Calculated properties

We ran AM05 on a Sn substitutional on C (next to 4 Nb) in C5 Nb2 Si2 Zr1 (space group P3m1, trigonal) (1/20 substitution) and found that its near-Fermi-level density of states (DOS, window half-width ≈ 0.4 eV) is 0.271 states/eV per atom.
We ran LDA on a neutral vacancy on the As sublattice (site 2 of 4) in As4 Ga6 N1 Sb1 (space group Cm, monoclinic) (36-site supercell) and found that its near-Fermi-level density of states (DOS, window half-width ≈ 0.4 eV) is 0.137 states/eV per atom.
When a P substitutional on N in La1 N2 Zr1 (space group R-3m, rhombohedral) (1/14 substitution) is calculated with HSE06, the near-Fermi-level density of states (DOS, window half-width ≈ 0.4 eV) is 0.230 states/eV per atom.
We ran r2SCAN+rVV10 on Co substituting for Al in V3Al (space group Pm-3n) (1 in 8) and found that its near-Fermi-level density of states (DOS, window half-width ≈ 0.4 eV) is 1.194 states/eV per atom, its spin polarisation of the electronic states near the Fermi level is -8.59 %, its total spin moment per cell is 8.705 μ_B and its maximum atom-resolved spin moment is 0.849 μ_B.
We ran HSE06 on a neutral H interstitial in Cu1 Hf4 Pd1 (space group P4/mmm, tetragonal) (54-site supercell) and found that its near-Fermi-level density of states (DOS, window half-width ≈ 0.4 eV) is 0.516 states/eV per atom.
When neutral antisite Pd on the Mg sublattice in Mg1 Pd9 Ti2 (space group P4/mmm, tetragonal) (48-site supercell) is calculated with r2SCAN+SOC, the near-Fermi-level density of states (DOS, window half-width ≈ 0.4 eV) is 0.611 states/eV per atom.
When Al7 Co1 Pd4 (space group Fd-3m, cubic) (far configuration) is calculated with r2SCAN (remark: doubtful), the near-Fermi-level density of states (DOS, window half-width ≈ 0.4 eV) is 0.373 states/eV per atom, the spin polarisation of the electronic states near the Fermi level is -8.28 %, the total spin moment per cell is 3.652 μ_B and the pair association energy (negative favors association) is -0.211 eV.
We ran PBEsol on Cd9 Ce2 Y1 (space group Immm, orthorhombic) (remark: doubtful) and found that its near-Fermi-level density of states (DOS, window half-width ≈ 0.4 eV) is 1.765 states/eV per atom.
When neutral antisite Au on the Y sublattice in Au1 Bi2 Y1 (space group P4/mmm, tetragonal) (32-site supercell) is calculated with PBEsol, the near-Fermi-level density of states (DOS, window half-width ≈ 0.4 eV) is 0.487 states/eV per atom.
When Sn substituting for Al (next to 6 Al, 3 Hf and 3 Ti) in HfTi4Al2C3 (space group R3m) (1 in 8) is calculated with OFR2, the near-Fermi-level density of states (DOS, window half-width ≈ 0.4 eV) is 0.327 states/eV per atom.
We ran HSE06 on neutral antisite Ni on the Co sublattice (next to 10 Co and 2 Ni) in Co8 Ni1 (space group I4/mmm, tetragonal) (27-site supercell) (remark: doubtful: the cells may be in different spin or electronic states, so their differences needn't come from the stated change) and found that its near-Fermi-level density of states (DOS, window half-width ≈ 0.4 eV) is 0.260 states/eV per atom, its spin polarisation of the electronic states near the Fermi level is -36.54 %, its total spin moment per cell is 47.12 μ_B and its maximum atom-resolved spin moment is 2.100 μ_B.
We ran r2SCAN-L on Ge1 Pd4 Se8 (space group I-4m2, tetragonal) and found that its near-Fermi-level density of states (DOS, window half-width ≈ 0.4 eV) is 0.550 states/eV per atom.
We ran BLYP on a neutral O interstitial in Ag1 Bi2 Pd9 (space group P4/mmm, tetragonal) (24-site supercell) and found that its near-Fermi-level density of states (DOS, window half-width ≈ 0.4 eV) is 0.658 states/eV per atom.
We ran r2SCAN on Mn3Pt12Ga (space group P4/mmm) and found that its near-Fermi-level density of states (DOS, window half-width ≈ 0.4 eV) is 0.632 states/eV per atom, its spin polarisation of the electronic states near the Fermi level is 16.06 % and its maximum atom-resolved spin moment is 4.001 μ_B.
We ran r2SCAN+SOC on Au1 Cu2 Mg1 (space group P4/mmm, tetragonal) and found that its near-Fermi-level density of states (DOS, window half-width ≈ 0.4 eV) is 0.309 states/eV per atom.
We ran PBEsol on Cu9 Ni3 Pt4 (space group Amm2, orthorhombic) and found that its near-Fermi-level density of states (DOS, window half-width ≈ 0.4 eV) is 0.986 states/eV per atom, its spin polarisation of the electronic states near the Fermi level is -11.18 % and its maximum atom-resolved spin moment is 0.300 μ_B.